DFT results

HSE06-D3(BJ)//r²SCAN+rVV10 predicts that the reaction Si-H* + Zr(NMe2)4 → Si-Zr(NMe2)3* + HNMe2 (ligand exchange on a hydrogen-ended surface) on Si(111) with all top-layer Si atoms singly H-terminated (1.15 nm² surface cell) (remark: not checked against measurements; a lower path may exist) has an activation energy from the adsorbed state of 0.56 eV, an energy of the transition state with respect to the infinitely separated reactants of -0.23 eV, a reverse barrier height measured from the adsorbed product state of 0.59 eV and an overall energy barrier including desorption (largest rise from any state to a subsequent one) of 0.56 eV.

r²SCAN+rVV10 on rev-vdW-DF2 geometries gives an ordered monolayer of the phosphonic acid C10H6F17O3P (R-PO(OH)2 → RPO3H* + ½ H2, R = 1H,1H,2H,2H-perfluorodecyl) on bare NiAl(110) surface (3.46 molecules per square nanometre, with 2 in the computational cell) (remark: this kind of calculation missed its lab check; such changes were mostly too negative) a work function shift relative to the uncoated surface of -0.52 eV.

RPBE//r²SCAN+rVV10 predicts that the reaction GaCH3(g) → GaCH3* (adsorption of a growth species) on adsorbate-free InP(111)A in its (2×2) phase (surface cell area 1.80 nm²) (remark: not checked against measurements) has an Ead (< 0 for a bound adsorbate) of -1.48 eV.

optB88-vdW//rev-vdW-DF2 gives CH3C(CH2)CH2 adsorbed on Al/Cu-terminated θ-CuAl2(101) (remark: the same calculation in rev-vdW-DF2 missed its lab check; the surface itself rearranges) a formation energy (reference species: CH₄(g), H₂(g)) of 3.00 eV.